Calculated properties

Calculations on an O atom (bonded to 3 Ga; 2.77 Å from the defect) at an O vacancy holding one H (charge -1; as H on metal; the missing O was bonded to 3 Ga and 1 Zn; nearest metals Ga at 1.6 Å, Ga at 1.7 Å, Ga at 2.3 Å, Zn at 2.6 Å and Ga at 3.4 Å) in amorphous Ga-Zn oxide (Ga:Zn = 5:1) with HSE06 on r2SCAN geometries (remark: such values missed their lab check; a learned potential made the glass; metals trap two of the electrons) yield a ¹⁷O C_Q of 6.26 MHz.

With r2SCAN with semicore states, we obtain for an O atom (bonded to 4 Ga at 1.97 to 2.06 Å) in amorphous In-Ga oxide (In:Ga = 1:2) (defect-free, quenched sample 5) (remark: such values missed their lab check; a learned potential made the glass) a ¹⁷O C_Q of 2.21 MHz.

Calculations on an O atom (bonded to 3 In; to 3 In and 1 Zn without the defect; 3.19 Å from the defect) at interstitial H (charge +1; as a hydroxyl; nearest metals Zn at 2.3 Å, Zn at 2.4 Å, Zn at 2.5 Å, Zn at 2.6 Å and In at 2.8 Å) in In-Ga-Zn oxide (amorphous, 1:3:6 metal atomic ratio) with r2SCAN meta-GGA (remark: such values missed their lab check; a learned potential made the glass; includes a lasting rearrangement of the glass) yield a ¹⁷O C_Q of 4.60 MHz and an asymmetry parameter η of the electric field gradient tensor of 0.62.

With LAK on r2SCAN geometries, we obtain for an O atom (bonded to 3 Ga; 3.87 Å from the defect) at interstitial H (charge +1; as a hydroxyl; nearest metals Ga at 2.5 Å, Ga at 2.6 Å, In at 2.7 Å, Ga at 3.2 Å and Ga at 3.4 Å) in amorphous ternary oxide containing indium and gallium in a mole ratio of 1 to 5 (remark: such values missed their lab check; a learned potential made the glass; includes a lasting rearrangement of the glass) a ¹⁷O C_Q of 6.04 MHz.

Calculations on an O atom (bonded to 1 In, 1 Ga and 2 Zn; 3.29 Å from the defect) at an O vacancy holding one H (charge +1; as H on metal; the missing O was bonded to 2 In, 1 Ga and 1 Zn; nearest metals Ga at 1.9 Å, Zn at 2.1 Å, In at 2.3 Å, In at 2.7 Å and In at 3.2 Å) in amorphous In-Ga-Zn oxide (In:Ga:Zn = 3:2:1) with LAK on r2SCAN geometries (remark: such values missed their lab check; a learned potential made the glass) yield a ¹⁷O C_Q of 2.02 MHz.

Calculations on an O atom (bonded to 2 Ga and 2 Zn; to 2 Ga and 1 Zn without the defect; 2.60 Å from the defect) at an O vacancy holding one H (charge -1; as H on metal; the missing O was bonded to 2 Ga and 1 Zn; nearest metals Ga at 1.4 Å, Zn at 1.8 Å, Ga at 2.2 Å, Ga at 3.1 Å and Ga at 3.2 Å) in amorphous Ga-Zn oxide (Ga:Zn = 2:1) with r2SCAN meta-GGA (remark: such values missed their lab check; a learned potential made the glass; metals trap two of the electrons) yield a ¹⁷O C_Q of 3.37 MHz and an asymmetry parameter η of the electric field gradient tensor of 0.53.

With LAK on r2SCAN geometries, we obtain for an O atom (bonded to 3 Ga and 1 Zn at 1.84 to 2.23 Å) in In-Ga-Zn oxide (amorphous, 1:4:1 metal atomic ratio) (defect-free, melt-quenched sample 8) (remark: such values missed their lab check; a learned potential made the glass) a ¹⁷O C_Q of 3.18 MHz.

With LAK on r2SCAN geometries, we obtain for an O atom (bonded to 2 In and 2 Ga; 3.04 Å from the defect) at interstitial H (charge +1; as a hydroxyl; nearest metals In at 2.4 Å, In at 2.4 Å, In at 2.7 Å, Ga at 2.7 Å and Ga at 2.9 Å) in amorphous ternary oxide containing indium and gallium in a mole ratio of 2 to 1 (remark: such values missed their lab check; a learned potential made the glass; the sign means little, as η is near 1) a ¹⁷O C_Q of -2.31 MHz.

With r2SCAN with semicore states, we obtain for an O atom (bonded to 2 In and 1 Ga at 1.90 to 2.10 Å) in amorphous ternary oxide containing indium and gallium in a mole ratio of 3 to 1 (defect-free, melt-quenched sample 6) (remark: such values missed their lab check; a learned potential made the glass) a ¹⁷O C_Q of 5.29 MHz.

With LAK on r2SCAN geometries, we obtain for an O atom (bonded to 2 In and 2 Zn; 3.90 Å from the defect) at an O vacancy holding one H (charge -1; as H on metal; the missing O was bonded to 1 In and 2 Ga; nearest metals Ga at 1.6 Å, In at 1.7 Å, Ga at 2.1 Å, In at 3.5 Å and In at 3.6 Å) in In-Ga-Zn oxide (amorphous, 4:1:1 metal atomic ratio) (remark: such values missed their lab check; a learned potential made the glass; it may ionize in a larger cell; metals trap two of the electrons, and in HSE06 such forms are almost never as stable as charge +1; the sign means little, as η is near 1) a ¹⁷O C_Q of -1.20 MHz.

With LAK on r2SCAN geometries, we obtain for an O atom (bonded to 1 Ga and 2 Zn; 3.00 Å from the defect) at an O vacancy with one H 2.3 Å away (charge -1; as H on metal; the missing O was bonded to 1 Ga and 3 Zn; the metals nearest to the vacant site are Zn at 1.3 Å, Ga at 1.5 Å, Zn at 2.0 Å, Zn at 2.4 Å and Zn at 3.5 Å) in amorphous ternary oxide containing gallium and zinc in a mole ratio of 1 to 5 (remark: such values missed their lab check; a learned potential made the glass; metals trap two of the electrons, and in HSE06 such forms are almost never as stable as charge +1) a ¹⁷O C_Q of 3.51 MHz.

With LAK on r2SCAN geometries, we obtain for an O atom (bonded to 1 In, 1 Ga and 1 Zn at 1.89 to 2.07 Å) in In-Ga-Zn oxide (amorphous, 2:3:1 metal atomic ratio) (defect-free, melt-quenched sample 5) (remark: such values missed their lab check; a learned potential made the glass) a ¹⁷O C_Q of 4.45 MHz.

With HSE06 on r2SCAN geometries, we obtain for an O atom (bonded to 2 In and 1 Ga; to 2 In, 1 Ga and 1 Zn without the defect; 1.91 Å from the defect) at an O vacancy (charge +2; the missing O was bonded to 2 In and 2 Ga; nearest metals In at 2.2 Å, Ga at 2.3 Å, Ga at 2.4 Å, In at 2.7 Å and Ga at 3.3 Å) in non-crystalline InGaZnO4 (remark: such values missed their lab check; a learned potential made the glass) a ¹⁷O C_Q of 4.14 MHz.

Calculations on an O atom (bonded to 1 Ga and 2 Zn; 3.62 Å from the defect) at an O vacancy holding one H (charge +1; as H on metal; the missing O was bonded to 3 Ga; nearest metals Ga at 1.9 Å, Ga at 2.4 Å, Ga at 2.8 Å, Zn at 2.9 Å and Zn at 3.4 Å) in amorphous ternary oxide containing gallium and zinc in a mole ratio of 1 to 1 with HSE06 on r2SCAN geometries (remark: such values missed their lab check; a learned potential made the glass) yield a ¹⁷O C_Q of -4.48 MHz.

Calculations on an O atom (bonded to 2 In and 1 Zn; 2.79 Å from the defect) at an O vacancy (charge 0; the missing O was bonded to 2 In and 1 Zn; nearest metals In at 1.6 Å, Zn at 1.6 Å, In at 2.1 Å, Zn at 2.9 Å and Zn at 3.2 Å) in amorphous In-Zn oxide (In:Zn = 1:2) with LAK on r2SCAN geometries (remark: such values missed their lab check; a learned potential made the glass) yield a ¹⁷O C_Q of 3.99 MHz.

With HSE06 on r2SCAN geometries, we obtain for an O atom (bonded to 2 In and 2 Zn; 2.97 Å from the defect) at an O vacancy (charge 0; the missing O was bonded to 2 In and 2 Zn; nearest metals In at 1.5 Å, Zn at 1.8 Å, Zn at 2.2 Å, Ga at 3.0 Å and In at 3.1 Å) in In-Ga-Zn oxide (amorphous, 1:1:4 metal atomic ratio) (remark: such values missed their lab check; a learned potential made the glass) a ¹⁷O C_Q of 2.81 MHz.